Simulation summary

Sc3Bi2Se (Immm) was studied in PET-OMAD-S (machine-learned potential), where its lowest optical phonon at the zone centre (negative if imaginary) equals 39.08 cm⁻¹. In2AlP2As (I-4m2) was studied in DFT-PBEsol, where its lowest optical phonon at the zone centre (negative if imaginary) equals 55.34 cm⁻¹. Within PET-MAD-S 1.6 (machine-learned potential), MgAg2SiSe4 (I-42m) (uniaxial [001] strain of -1.5%) is found to have a lowest optical phonon at the zone centre (negative if imaginary) of 43.81 cm⁻¹. Within DFT-r2SCAN, Ba2CuNiGe6 (Amm2) (using the Ba2CuAgGe6 cell parameters) is found to have a lowest optical phonon at the zone centre (negative if imaginary) of 71.14 cm⁻¹. Pt2CuGa2 (P-3m1) was studied in DFT-PBEsol, where its lowest optical phonon at the zone centre (negative if imaginary) equals 79.78 cm⁻¹. Sr2CdO3 (I4/mmm) was studied in DFT-PBEsol (remark: doubtful), where its lowest optical phonon at the zone centre (negative if imaginary) equals 34.47 cm⁻¹. Within DFT-PBEsol, MnP-type PtGe ((001) in-plane biaxial strain of +1.5%) is found to have a lowest optical phonon at the zone centre (negative if imaginary) of 38.43 cm⁻¹. RbKPdC2 (P3m1) was studied in DFT-PBEsol, where its lowest optical phonon at the zone centre (negative if imaginary) equals 43.03 cm⁻¹. Rh3NiGa2 (P-3m1) (+0.75% [0001]/[11-20] shear strain) was studied in PET-OMat-S (machine-learned potential), where its lowest optical phonon at the zone centre (negative if imaginary) equals 111.8 cm⁻¹. BaZnGa (C2/m) was studied in DFT-PBEsol, where its lowest optical phonon at the zone centre (negative if imaginary) equals 63.54 cm⁻¹, its electron-phonon coupling constant λ equals 1.131 and its electrons' mean free path at 300 K equals 1.989 nm. ScTiP2 (R-3m) (under 20 GPa) was studied in DFT-HSE06, where its lowest optical phonon at the zone centre (negative if imaginary) equals 262.6 cm⁻¹. TiWMoSi6 (Fmm2) was studied in DFT-PBEsol, where its lowest optical phonon at the zone centre (negative if imaginary) equals 136.6 cm⁻¹, its electron-phonon coupling constant λ equals 0.255 and its electrons' mean free path at 300 K equals 9.852 nm. Ga3Al2N4P (Cm) ((010) in-plane biaxial strain of -2%) was studied in DFT-PBEsol, where its lowest optical phonon at the zone centre (negative if imaginary) equals 98.32 cm⁻¹. HfSnS4 (P3m1) (uniaxially strained by +4.5% along [1-100], zero transverse strain) was studied in rVV10, where its lowest optical phonon at the zone centre (negative if imaginary) equals 19.17 cm⁻¹. Ti2RuZn (P4/mmm) (uniaxial [001] strain of -1%) was studied in DFT-HSE06, where its lowest optical phonon at the zone centre (negative if imaginary) equals 160.2 cm⁻¹. Within DFT-PBEsol, ordered AlP0.5Sb0.5 (Pmc21) (under 4 GPa) is found to have a lowest optical phonon at the zone centre (negative if imaginary) of 42.80 cm⁻¹, a mean lattice thermal conductivity at 300 K of 19.56 W/(m K) and a mean lattice thermal conductivity at 300 K with a single isotope of each element of 19.79 W/(m K).